HZO (P2$_{1}$), Ag interstitial (Ag$_{\mathrm{i}}$), ordered phase of the alloy / r2SCAN with HSE06 band edges (remark: a lower state may be missing; the carriers may be the host's own; the guest may have taken a host atom's site; such peaks were too low in GaN) / luminescence peak if a centre of charge -1 captures a hole radiatively 2.62 eV
IrCl(CO)$_{3}$ + SiF$_{2}$ → Ir(SiClF$_{2}$)(CO)$_{3}$ (insertion, gas phase) / PW6B95-D3(BJ)//ωB97X-D3(BJ) (remark: the same calculation in ωB97M-V missed its lab check on transition metals' reaction enthalpies) / enthalpy change of the reaction at 298 K -211.7 kJ/mol
zinc-blende SiGe (F-43m), Ag on Si's site, an ordered alloy, charge +1, spin 1, about Cs symmetry, nucleus: Ge with 4 Si at 2.40 Å, 3.84 Å from the atom with the most spin, mean of 2 alike / DD-PBE0 on HSE06 geometries / spin density integrated over the atom's Voronoi cell 0.033 electrons
a-Hf$_{2}$Si$_{2}$O$_{5}$N$_{2}$, reaction Si-N + HBr → Si-Br + H-N of one molecule with one Si-N bond, one representative bond, length 1.72 Å, reacting Si center with 2 O and 2 N neighbors, departing N with 3 Si at 109° and 128° relative to the bond / r2SCAN+rVV10 (remark: this method missed its lab check on reaction energies; a learned potential made the glass; other bonds change too; the search is unsure in glasses with a metal; the molecule splits at another bond first; the attacked bond doesn't fully break) / ΔG$_{rxn}$ (25 °C, each gas at 1 bar) 1.80 eV / ΔG$_{rxn}$ (400 °C, each gas at 1 bar) 2.42 eV / ΔG$_{rxn}$ (900 °C, each gas at 1 bar) 3.24 eV
reaction Ir(MeCp)(cod)* → Ir(cod)* + (MeCp)* on Ir(211) precovered with 1.1 (MeCp) per nm², 1.82 nm² cell, cod: 1,5-cyclooctadiene / RPBE//rev-vdW-DF2 / saddle-point energy with respect to the gaseous reactant 0.10 eV
BN (F-43m), Be on B's site next to Mg on B's site, charge -1, spin 1/2, about Cs symmetry / r2SCAN on HSE06 geometries / net spin magnetization summed over all B sites -0.02 electrons / net spin magnetization summed over all Be sites 0.00 electrons / net spin magnetization summed over all Mg sites 0.03 electrons / net spin magnetization summed over all N sites 0.99 electrons
amorphous Si2N2O with 1.7 NH2, 3.4 OH and 3.4 NH per nm², etch step (*N)(*O)2SiF + HF(g) → (*O)2SiF2 + *NH (HF breaking the Si-N back bond), at the Si that starts bonded to F at 1.59, O at 1.62, O at 1.62 and N at 1.70 Å, whose 1.70 Å bond breaks, 1.18 nm² cell / transition-state theory on RPBE//r2SCAN+rVV10 (remark: r2SCAN+rVV10 missed its lab check on barriers; its edge-sharing tetrahedra may be unusually reactive; one patch of a glass that a learned potential made; one site of one small amorphous model; the surface is metastable, as it has a lower form) / log10 of the reaction rate per free site in s⁻¹ from the gas phase at 1 Torr and 250 °C -7.6 / log10 of the reaction rate per free site in s⁻¹ from the gas phase at 1 Torr and 600 °C -3.4 / log10 of the rate constant in s⁻¹ for reaction from the adsorbed state at 25 °C -12.6 / log10 of the rate constant in s⁻¹ for reaction from the adsorbed state at 250 °C -1.7 / log10 of the rate constant in s⁻¹ for reaction from the adsorbed state at 600 °C 4.2
hydroxyl-covered monoclinic HfO$_{2}$($\bar{1}$11) with OH densities of 2.3 nm⁻² (terminal) and 2.3 nm⁻² (bridging), C atom (in C8H19N2OW; bonded to N and 3 C; one of 2 alike) of the adsorbed product of the step O-W(NtBu)2(NMe2)* + H2O → O-W(NtBu)2(OH)* + HNMe2 (earlier: W(NtBu)2(NMe2)2 binds at O-H and loses NMe2 as HNMe2), coverage 0.76 × 10¹⁴ cm⁻² / HSE06 ΔSCF on r2SCAN+rVV10 geometries (remark: not checked against measurements; the product may have lower forms) / core-level C 1s binding-energy shift (relative to C bonded to N and 3 C in gaseous W(NtBu)2(NMe2)2) -0.01 eV
aqueous cleavage of the Si-O bond of Si(OH)$_{2}$-O in the ring Si(OH)$_{2}$O(SiH$_{2}$O)$_{4}$ (a cluster model of SiO$_{2}$) by H$_{2}$PO$_{4}$⁻, 1 M etchant, 3 more waters treated explicitly, associative channel / LC-ωPBE-D3(BJ)/SMD//B3LYP-D4 (remark: this method missed its lab check; the change with temperature is unreliable) / decadic logarithm of the Eyring–Polanyi rate per bond in s⁻¹ at 80 °C with etchant at 1 mol dm⁻³ 4.6 / decadic logarithm of the Eyring–Polanyi rate per bond in s⁻¹ at 160 °C with etchant at 1 mol dm⁻³ 4.1
carbon (Fd$\bar{3}$m), vacancy–Sn complex (V$_{\mathrm{C}}$–Sn$_{\mathrm{C}}$), charge 0, spin 1, about D3d symmetry, nucleus: C with 4 C at 1.52 to 1.55 Å, 2.4 Å from the atom with the most spin, mean of 12 alike / r2SCAN on HSE06 geometries / spin density integrated over the atom's Voronoi cell 0.017 electrons
Si-Ge bond breaking by H2O in the water-solvated SiH$_{2}$(GeH$_{3}$)-GeH$_{3}$ cluster model of SiGe, extra explicit H2O: 6, medium: pure water, mechanism: associative / r2SCAN-D4/SMD//B3LYP-D4 (remark: this method missed its lab check; ωB97M-V's barriers for Ge and SiGe are far above those from measured etch rates) / Gibbs free energy barrier at 25 °C (largest rise from the reactants or any preceding minimum) 97.3 kJ/mol / decadic logarithm of the Eyring–Polanyi rate per bond in s⁻¹ at 25 °C in neat water -4.2
reaction Mo(CH2CHCH2)Cp(CO)2* → Mo(CH2CHCH)Cp(CO)2* + H* on Mo(110) precovered with 4.6 NH per nm², in-plane cell area 1.75 nm² / r2SCAN+rVV10//rev-vdW-DF2 (remark: the same calculation in rev-vdW-DF2 missed its lab check on clean surfaces' barriers; the barrier may be too high, as the path starts above the reactants' lowest state) / activation energy (E$_{a}$) relative to the adsorbed reactant state 1.25 eV / saddle-point energy with respect to the gaseous reactant -4.00 eV / difference in gas-referenced transition-state energy between the covered and clean surfaces (covered − clean) 0.83 eV
amorphous In-Ga-O with In:Ga = 1:1, O atom (bonded to 2 In and 1 Ga; 3.85 Å from the defect) at an O vacancy holding one H (charge +1; as H on metal; the missing O was bonded to 3 In and 1 Ga; nearest metals Ga at 1.9 Å, In at 2.3 Å, In at 2.6 Å, In at 2.7 Å and Ga at 3.6 Å) / DFT (r2SCAN) (remark: not checked against measurements; a learned potential made the glass; without the cell's charged background, about 0.2 eV higher per unit of positive charge; with the core hole its sign may differ) / initial-state ΔBE(O 1s) vs. the O mean in the defect-free film 0.08 eV / initial-state O 1s core-level shift (CLS) from the same atom's binding energy in the pristine structure 0.05 eV
five-coordinate site of α-AlF$_{3}$(01$\bar{1}$2), ligand transfer F* + SiCl4 → Cl* + SiFCl3, which hands Cl to a top Al atom (originally bonded to 5 F; already with 1 Cl in place of as many F), surface area of 1.92 nm² per cell / rev-vdW-DF2//r2SCAN+rVV10 (remark: r2SCAN+rVV10 missed its lab check on barriers; other bonds change too; the barrier may be largely the molecule's release from another site) / activation barrier relative to the adsorbed state 0.62 eV / transition-state energy relative to the separated reactants 0.10 eV / transition-state energy relative to the adsorbed products 0.11 eV
single Ar atom inserted into amorphous WN, mean across supercells, quantum tunneling not included / r2SCAN + harmonic transition-state theory (remark: not checked against measurements; a most stable site has a host atom moved to another place, and a lower one may have been missed; leaves out a cell with no converged saddle; for H in metallic glasses such barriers are mostly above the measured ones; a learned potential made the glass; may be off by several orders of magnitude) / common logarithm of the diffusion coefficient D (m² s⁻¹) at 25 °C -89.4 / common logarithm of the diffusion coefficient D (m² s⁻¹) at 100 °C -72.8 / common logarithm of the diffusion coefficient D (m² s⁻¹) at 400 °C -43.4
rutile titanium dioxide (P4$_{2}$/mnm), Ru substitutional on Ti (Ru$_{\mathrm{Ti}}$), charge +2, spin 1, about C2 symmetry, nucleus: Ru with 6 O at 1.80 to 2.07 Å, part of the defect and with the most spin / PBEsol on HSE06 geometries / spin density integrated over the atom's Voronoi cell 1.162 electrons
Si3N4 on the polar faces of GaN, Si atom (bonded to 3 N at 1.76 to 1.85 Å and 1 Si at 2.58 Å; 1.7 Å from the defect's centre; 4.5 Å into the amorphous Si3N4 from the interface at the Ga face (0001) of GaN) at an N vacancy (charge -1; 3.4 Å into the amorphous Si3N4 from the interface at the Ga face (0001) of GaN) in a stack / HSE06 ΔSCF (remark: atoms' shifts narrowly missed their lab check; one small model of the interface; the frozen core made Si's shifts 12% too large in test molecules) / core-level shift (CLS) of Si 2p from its mean binding energy inside the pristine (defect-free) amorphous Si$_{3}$N$_{4}$ -1.90 eV
atomic N adsorbed on Si-terminated CoSi2(111) precovered with 9.9 N per nm², 1.12 nm² cell / optB88-vdW//rev-vdW-DF2 (remark: the same calculation in rev-vdW-DF2 missed its lab check on clean surfaces; the surface itself rearranges; the layer rearranges into a higher form than its reference, and a lower one may exist; may include a further rebuilding of the surface) / ΔE$_{f}$ [NH$_{3}$(g)/H$_{2}$(g) reference] 0.12 eV / shift in adsorption energy vs. the clean surface (positive if weaker) -1.03 eV
amorphous In-Ga-O with In:Ga = 2:1, O atom (bonded to 2 In and 1 Ga; 3.91 Å from the defect) at an O vacancy holding one H (charge -1; as H on metal; the missing O was bonded to 2 In and 1 Ga; nearest metals Ga at 1.8 Å, In at 2.0 Å, In at 2.4 Å, In at 3.4 Å and In at 3.5 Å) / HSE06 on r2SCAN geometries (remark: such values missed their lab check; a learned potential made the glass; it may ionize in a larger cell; metals trap two of the electrons, and in HSE06 such forms are almost never as stable as charge +1; includes a lasting rearrangement of the glass) / ¹⁷O quadrupolar coupling constant C_Q 4.70 MHz
tungsten disilicide (I4/mmm), substitutional C (C_W) in the off-centre configuration / RPBE + defect scattering theory (remark: not checked against measurements; only the initial slope, as a whole at.% may add far less) / Δρ$_{0}$,avg/c in the dilute limit 148 μΩ cm per at.%
wz-AlN:Li,P with 4.17% Li and 4.17% P as percentages of all cation sites, 0 GPa, one Al$_{44}$Li$_{2}$P$_{2}$N$_{48}$ quasirandom supercell, lowest of the unconstrained ferroelectric switching paths found, 48 formula units / HSE06 on r2SCAN+rVV10 geometries (remark: not checked against measurements) / activation barrier for ferroelectric switching 84.4 meV per formula unit
SiH3CH3 adsorbed on Ru/Si-terminated CsCl-type RuSi(110) precovered with 7.2 Cl per nm², 0.97 nm² cell / RPBE//rev-vdW-DF2 (remark: the same calculation in rev-vdW-DF2 missed its lab check on clean surfaces; the layer rearranges into a higher form than its reference, and a lower one may exist) / chemisorption or physisorption energy (negative if bound) 0.27 eV
gaseous PtF3, name: platinum trifluoride / G0W0@ωB97X-D3(BJ)//ωB97X-D3(BJ) (remark: not checked against measurements) / binding energy of occupied level 7, counted from the highest, with levels of like energy grouped 14.5 eV / binding energy of occupied level 8, counted from the highest, with levels of like energy grouped 14.6 eV / binding energy of occupied level 9, counted from the highest, with levels of like energy grouped 15.5 eV / binding energy of occupied level 10, counted from the highest, with levels of like energy grouped 15.7 eV / binding energy of occupied level 11, counted from the highest, with levels of like energy grouped 15.8 eV / binding energy of occupied level 12, counted from the highest, with levels of like energy grouped 16.7 eV
amorphous In-Ga oxide (In:Ga = 1:5), Ga atom (bonded to 5 O; 3.76 Å from the defect) at interstitial H (charge +1; as a hydroxyl; nearest metals Ga at 2.3 Å, In at 2.6 Å, Ga at 2.7 Å, In at 2.9 Å and In at 2.9 Å) / HSE06 on r2SCAN geometries (remark: such values missed their lab check; a learned potential made the glass) / gallium-71 quadrupolar coupling C_Q 22.4 MHz